{"formula": "TaVGe2Si2", "sg": "No. 12", "xc": "DFT-PBEsol", "longitudinal speed of sound in a polycrystal [km/s]": 6.438, "transverse speed of sound in a polycrystal [km/s]": 3.985, "elastic Debye temperature [K]": 538.6}
{"formula": "BaSrTaNbO7", "sg": "No. 1", "xc": "DFT-PBEsol", "remark": "doubtful: it relaxed to a cell whose proportions differ from the given one's by over 8%", "longitudinal speed of sound in a polycrystal [km/s]": 4.609, "transverse speed of sound in a polycrystal [km/s]": 1.992, "elastic Debye temperature [K]": 253.1}